Calculated properties

| crystal | symmetry | case | theory | remark | result |
|---|---|---|---|---|---|
| Co3Fe3Ge2LiSi2 | R3m | - | PET-OMat-S (machine-learned potential) | - | elastic Debye temperature 478.7 K |
| AuKNa2O2 | Pnnm | neutral vacancy on the O sublattice, relative to the pure elements, supercell of 24 atoms | RPBE | doubtful: it includes the strain energy of another functional's geometry | defect formation energy 3.1 eV |
| CoFe4 | I4/mmm | - | DFT-PBEsol | - | volume 11 Å³/atom |
| As2Hf3PRu3 | P3 | Sb on the As site (next to 3 Hf and 6 Ru), site fraction 1/6 | PET-OMat-S (machine-learned potential) | - | substitution energy 1.0 eV |